DFT results

At the PET-OMat-S+D3(BJ) (machine-learned potential) level, alpha-quartz silica (P3_121, no. 152) ((0001) in-plane biaxial strain of -0.5%) shows an elastic strain energy of 0.179 meV per atom and a mean in-plane normal stress in the tension-positive convention of -0.461 GPa.

At the PET-MAD-S 1.6 (machine-learned potential) level, Al2PAs (P-4m2, no. 115) ((001) in-plane biaxial strain of +4.5%) shows an elastic strain energy of 29.20 meV per atom and a mean in-plane normal stress in the tension-positive convention of 4.697 GPa.

At the PET-OMAD-S+D3(BJ) (machine-learned potential) level, layered lithium cobalt oxide (R-3m, no. 166) ((10-10) in-plane biaxial strain of -3%) shows an elastic strain energy of 16.33 meV per atom and a mean in-plane normal stress in the tension-positive convention of -11.68 GPa.

According to PBE+D3, fluorite calcium fluoride (+1.5% strain along [001], no Poisson relaxation) has an elastic strain energy of 1.468 meV per atom and a σ_uniaxial (tensile > 0) of 2.238 GPa.

At the LAK level, cubic indium phosphide (F-43m, no. 216) (under uniaxial strain of -1% in the [111] direction) shows an elastic strain energy of 1.151 meV per atom and a σ_uniaxial (tensile > 0) of -1.246 GPa.

According to rigid-ion Morse (force field), Mg2SiO4 (magnesium orthosilicate) (Fd-3m, no. 227) ((001) in-plane biaxial strain of -0.8%) has an elastic strain energy of 1.271 meV per atom and a mean in-plane normal stress in the tension-positive convention of -2.672 GPa.

According to CHGNet 0.3.0 (machine-learned potential), AlB2-type niobium diboride (under biaxial strain of +2% in the (11-20) plane, other dimensions fixed) has an elastic strain energy of 12.86 meV per atom and a mean in-plane normal stress in the tension-positive convention of 9.645 GPa.

At the rigid-ion Morse (force field) level, alpha-lithium oxide (under biaxial strain of -3% in the (001) plane, other dimensions fixed) shows an elastic strain energy of 14.18 meV per atom and a mean in-plane normal stress in the tension-positive convention of -9.931 GPa.

At the LDA level, C (carbon) (R-3m, no. 166) (under biaxial strain of -4.5% in the (0001) plane, other dimensions fixed) shows an elastic strain energy of 159.6 meV per atom and a mean in-plane normal stress in the tension-positive convention of -70.77 GPa.

At the vdW-DF-cx level, delafossite silver indium oxide ((0001) in-plane biaxial strain of +4.5%) shows an elastic strain energy of 31.58 meV per atom and a mean in-plane normal stress in the tension-positive convention of 6.946 GPa.

According to GFN1-xTB (tight binding), wurtzite gallium nitride (P6_3mc, no. 186) (under biaxial strain of +1.6% in the (11-20) plane, other dimensions fixed) has an elastic strain energy of 4.717 meV per atom and a mean in-plane normal stress in the tension-positive convention of 3.499 GPa.

According to PET-OMat-S (machine-learned potential), CaCuO2 (P4/mmm, no. 123) ((100) in-plane biaxial strain of +1%) has an elastic strain energy of 1.547 meV per atom and a mean in-plane normal stress in the tension-positive convention of 1.968 GPa.

At the r²SCAN level, rock-salt CaTe (Fm-3m) (+2% biaxial strain in the (001) plane) shows an elastic strain energy of 7.314 meV per atom and a mean in-plane normal stress in the tension-positive convention of 1.767 GPa.

According to GFN1-xTB (tight binding), B2NP (P-4m2, no. 115) (under uniaxial strain of +3% in the [001] direction) has an elastic strain energy of 9.696 meV per atom and a σ_uniaxial (tensile > 0) of 11.80 GPa.

At the PET-MAD-S 1.6 (machine-learned potential) level, K4ZnAs2 (R-3m, no. 166) ((0001) in-plane biaxial strain of +2%) shows an elastic strain energy of 3.359 meV per atom and a mean in-plane normal stress in the tension-positive convention of 0.663 GPa.

According to SevenNet-l3i5 (machine-learned potential), GaBP2 (P-4m2) (+3% biaxial strain in the (001) plane, other dimensions held) has an elastic strain energy of 23.50 meV per atom and a mean in-plane normal stress in the tension-positive convention of 7.643 GPa.

At the PBE+D3(BJ) level, rutile germanium dioxide (P4_2/mnm, no. 136) ((001) in-plane biaxial strain of +0.5%) shows an elastic strain energy of 0.484 meV per atom and a mean in-plane normal stress in the tension-positive convention of 1.574 GPa.

According to r²SCAN, fluorite-type PtGa2 (Fm-3m) (+2% biaxial strain in the (110) plane) (remark: doubtful) has an elastic strain energy of 4.027 meV per atom.

According to optB86b-vdW, fcc lithium ((110) in-plane biaxial strain of +2.4%) (remark: doubtful) has an elastic strain energy of 1.371 meV per atom.

According to GFN1-xTB (tight binding), cubic boron arsenide (F-43m, no. 216) (under uniaxial strain of +3.6% in the [111] direction) has an elastic strain energy of 17.20 meV per atom and a σ_uniaxial (tensile > 0) of 11.42 GPa.

At the PW91 level, rock-salt strontium telluride (Fm-3m, no. 225) (-3% strain along [001], no Poisson relaxation) shows an elastic strain energy of 9.496 meV per atom and a σ_uniaxial (tensile > 0) of -2.772 GPa.

According to GFN1-xTB (tight binding), clausthalite (lead selenide) (under uniaxial strain of +3.6% in the [001] direction) has an elastic strain energy of 26.61 meV per atom and a σ_uniaxial (tensile > 0) of 8.517 GPa.

At the Stillinger-Weber (force field) level, CdZnSe2 (P-4m2, no. 115) (under uniaxial strain of -3% in the [001] direction) shows an elastic strain energy of 4.549 meV per atom and a σ_uniaxial (tensile > 0) of -1.906 GPa.

At the LAK level, SnSi3 (P3m1, no. 156) ((0001) in-plane biaxial strain of -2%) shows an elastic strain energy of 11.80 meV per atom and a mean in-plane normal stress in the tension-positive convention of -4.012 GPa.

According to Stillinger-Weber (force field), zinc-blende CdS (F-43m) (-2.25% biaxial strain in the (111) plane) has an elastic strain energy of 11.31 meV per atom and a mean in-plane normal stress in the tension-positive convention of -3.350 GPa.

According to GFN1-xTB (tight binding), Pt (Fm-3m) (+2.4% biaxial strain in the (001) plane, other dimensions held) has an elastic strain energy of 24.12 meV per atom and a mean in-plane normal stress in the tension-positive convention of 8.154 GPa.

According to PET-MAD-S 1.6 (machine-learned potential), ferroelectric sodium nitrite ([010]–[100] shear strain: +1.5%) has an elastic strain energy of 0.198 meV per atom and a shear component of the stress tensor of 0.222 GPa.

According to PBEsol, MgZnO2 (P-6m2, no. 187) ((0001) in-plane biaxial strain of -1%) has an elastic strain energy of 1.910 meV per atom and a mean in-plane normal stress in the tension-positive convention of -2.604 GPa.

According to PET-OMAD-S (machine-learned potential), antifluorite beryllium carbide ((001) in-plane biaxial strain of -1.6%) has an elastic strain energy of 6.221 meV per atom and a mean in-plane normal stress in the tension-positive convention of -9.615 GPa.

According to PET-OMAD-S (machine-learned potential), 3C-silicon carbide (under uniaxial strain of +2% in the [001] direction) has an elastic strain energy of 3.965 meV per atom and a σ_uniaxial (tensile > 0) of 6.212 GPa.

According to Stillinger-Weber (force field), zinc-blende ZnS (F-43m) (+2.4% biaxial strain in the (001) plane, other dimensions held) has an elastic strain energy of 10.71 meV per atom and a mean in-plane normal stress in the tension-positive convention of 3.474 GPa.

According to MEAM (force field), rock-salt titanium carbide ((110) in-plane biaxial strain of -0.8%) has an elastic strain energy of 2.145 meV per atom and a mean in-plane normal stress in the tension-positive convention of -4.011 GPa.